At the DFT-LDA level, Al4Ti3C6 (aluminum titanium carbide) in R-3m (remark: doubtful: it includes the strain energy of another functional's geometry) shows a ΔH_f of -0.41 eV per atom.

At the vdW-DF2 level, Mg substituting for In in Hf2Nb2In in I4/mmm (1 in 5) shows a D(E) averaged from about 0.4 eV below to about 0.4 eV above E_F of 0.914 states/eV per atom.

At the rVV10 level, a Si_Se center in 1T-VSe2 (substituted fraction x = 1/18) shows a substitution energy E_sub of 2.06 eV.

At the vdW-DF-C09 level, intermetallic Hf2Nb2Zn(110) in I4/mmm (9.4-Å-thick slab) shows a D(E) averaged from about 0.2 eV below to about 0.2 eV above E_F of 1.005 states/eV per atom.

At the TM level, a neutral Ag interstitial in Au5Ag4 in I4/mmm (27-atom cell) shows a D(E) averaged from about 0.4 eV below to about 0.4 eV above E_F of 0.293 states/eV per atom.

At the DFT-LDA level, Pb2SnSTe2 in P3m1 shows a m_e* of 0.14 m0.

According to rMS-RPBEl, intermetallic YAuCuIn(110) in F-43m (4.8-Å-thick slab) (remark: doubtful: it includes the strain energy of another functional's geometry) has a surface energy γ of 1.02 J/m^2.

According to r²SCAN+D3(BJ), the (100) surface of YZrAs in I4/mmm (8.1 Å film) has an electron work function of 3.49 eV.